DFT results

As measured, bulk CdI2 (phase not stated) has a band gap of 3.5 eV.
Task: estimate the PBE0@PBE result for a sheet of 24H-cadmium(II) iodide (1 layer).
Answer: computed band gap 4.10 eV

Task: estimate the DFT-PBEsol result for CaGa (100) [Cmcm] (3.9 Å film).
Answer: computed band gap 0.00 eV

Task: estimate the HSE06@PBE result for Rb₄IrAuC₄ (11-20) [P-3m1] (5.5 Å film) (remark: doubtful: the k-mesh, or the interpolation on it, may be too coarse).
Answer: computed band gap 0.85 eV

Task: estimate the rev-vdW-DF2 result for Mo4S3Se5 [Pm].
Answer: computed band gap 0.77 eV